According to rigid-ion Morse (force field), BaSrTiSnO6 [I-4, tetragonal] (remark: doubtful) has an atomic volume of 13 Å³ per atom.
At the PBE level, Li9Al4 [P-1, triclinic] shows a mean density of states in a window of roughly ±0.4 eV centred on E_F of 0.266 states/eV per atom.
At the PBE+D3(BJ) level, the P(S) defect (next to 3 Ta) in TaWS2Se2 [P3m1, trigonal] (25% P) shows a lattice constant a of 3.290 angstrom, a c-axis length of 12.36 angstrom, a mean dopant–neighbour distance over the 3 closest atoms of 2.447 angstrom and a change in cell volume per atom of 0.211 %.
At the HSE06@PBE level, the (110) surface of zinc-blende SnC [F-43m] (8.9 Å film, hydrogen-capped) shows a calculated direct gap E_g,dir of 2.632 eV.
According to PBE, the (10-10) surface of MnNbAs2 [P-3m1, trigonal] (6.2 Å film) has a magnetization M of 0.9 μB per atom.
At the PET-OMAD-S (machine-learned potential) level, the (110) surface of Sc2GaN3 [I4/mmm, tetragonal] (4.4 Å film) shows a specific surface energy of 1.1 J/m^2.
According to HSE06, the (11-20) surface of HgZnSe2 [P3m1, trigonal] (8.3 Å film) has an ionization potential of 6.2 eV.
According to rVV10, the (11-20) surface of LiCuClBr [P3m1] (15.5 Å film) has a CBM depth below vacuum of 3.3 eV.
At the r²SCAN level, Hg2ZnTe3 [C2, monoclinic] shows a lattice constant a of 7.396 angstrom, a b of 4.869 angstrom and a c-axis length of 10.33 angstrom.
At the AM05 level, the (010) surface of Nb2WMo3 [Cmm2, orthorhombic] (9.0 Å film) shows an electron work function of 4.5 eV.
According to PBE, Na3AuO [Pm-3m, cubic] has a hole conductivity effective mass (directional harmonic mean) of 0.662 m_0.
According to PBEsol+D3(BJ), the (11-20) surface of Al2PAs [R3m, rhombohedral] (13.8 Å film) (remark: doubtful: it includes the strain energy of another functional's geometry) has a specific surface energy of 1.1 J/m^2.